First-principles data

We ran DFT-r2SCAN on wurtzite AlN with Li on 12.5% of the cation sites and Ta on 12.5% of the cation sites (stress-free, one quasi-random Al36Li6Ta6N48 cell, single domain) (remark: not checked against measurements; the gap is narrow, which makes responses unsure) and found that its e33 is 1.65 C/m2, its e31 is -0.67 C/m2, its e15 is -0.20 C/m2 and its effective piezoelectric stress coefficient e31,f of a clamped film is -1.53 C/m2. When Pca2₁ HfO₂ with 12.5% Ta on cation sites and 6.25% N on anion sites (no applied stress, random alloy modelled by one Hf₂₈Ta₄O₆₀N₄ SQS, single-domain, axis convention: 1 the longest axis, 3 parallel to P on the fluorite-referenced branch) is calculated with r2SCAN+rVV10 (remark: not checked against measurements), the e33 is -1.21 C/m2, the e31 is -1.84 C/m2, the e32 is -1.52 C/m2, the e15 is -0.32 C/m2 and the e24 is 0.69 C/m2. When polar o-HfO₂ co-doped on the cation sublattice with Y (6.25%) and Ta (6.25%) ((001) thin film under +2% epitaxial strain, equal biaxial, one Hf₂₈Y₂Ta₂O₆₄ SQS supercell, single-domain, Cartesian 1 along the longest lattice vector of the polar cell, 3 along +P with fluorite as the zero of polarization) is calculated with DFT-PBEsol (remark: not checked against measurements), the e33 is -2.05 C/m2, the e31 is -3.04 C/m2, the e32 is -1.82 C/m2, the e15 is -0.59 C/m2 and the e24 is 0.48 C/m2. When polar o-ZrO₂ co-doped on the cation sublattice with Y (12.5%) and Mo (6.25%) (no applied stress, random alloy modelled by one Zr₂₆Y₄Mo₂O₆₄ SQS, single-domain, axis convention: 1 the longest axis, 3 parallel to P on the fluorite-referenced branch) is calculated with DFT-r2SCAN (remark: not checked against measurements), the e33 is -1.93 C/m2, the e31 is -2.64 C/m2, the e32 is -2.13 C/m2, the e15 is -0.36 C/m2 and the e24 is 0.63 C/m2. When polar orthorhombic (Pca21) Hf0.5Zr0.5O2 with Gd on 6.25% of the cation sites and compensating vacancies on 1.56% of the O sites ((001) film at -2% biaxial strain, one quasi-random Hf15Zr15Gd2O63 cell, single domain, axis 1 the long one and 3 along the polarization as counted from fluorite) is calculated with DFT-PBEsol (remark: not checked against measurements), the e33 is -0.90 C/m2, the e31 is -0.59 C/m2, the e32 is -1.65 C/m2, the e15 is 0.01 C/m2 and the e24 is 0.84 C/m2. When polar orthorhombic (Pca21) ZrO₂ with Mg on 3.12% of the cation sites and compensating vacancies on 1.56% of the O sites ((001) thin film under 0% epitaxial strain, equal biaxial, one Zr₃₁MgO₆₃ SQS supercell, single-domain, Cartesian 1 along the longest lattice vector of the polar cell, 3 along +P with fluorite as the zero of polarization) is calculated with r2SCAN+rVV10 (remark: not checked against measurements), the e33 is -1.47 C/m2, the e31 is -1.48 C/m2, the e32 is -1.83 C/m2, the e15 is -0.24 C/m2 and the e24 is 0.71 C/m2. When wurtzite-type AlN with zinc substituted on 16.7% and titanium on 16.7% of the cation sites ((0001) monodomain film, in-plane biaxial strain 0%, a single quasi-random Al₃₂Zn₈Ti₈N₄₈ configuration) is calculated with DFT-PBEsol (remark: not checked against measurements), the e33 is 1.70 C/m2, the e31 is -0.58 C/m2, the e15 is -0.26 C/m2 and the effective piezoelectric stress coefficient e31,f of a clamped film is -1.34 C/m2. When polar orthorhombic (Pca21) ZrO₂ with Sm on 18.8% of the cation sites and compensating vacancies on 4.69% of the O sites (no applied stress, random alloy modelled by one Zr₂₆Sm₆O₆₁ SQS, single-domain, axis convention: 1 the longest axis, 3 parallel to P on the fluorite-referenced branch) is calculated with DFT-PBEsol (remark: not checked against measurements; the polar phase is strongly distorted), the e33 is 0.11 C/m2, the e31 is 0.24 C/m2, the e32 is -0.44 C/m2, the e15 is 0.21 C/m2 and the e24 is 0.67 C/m2.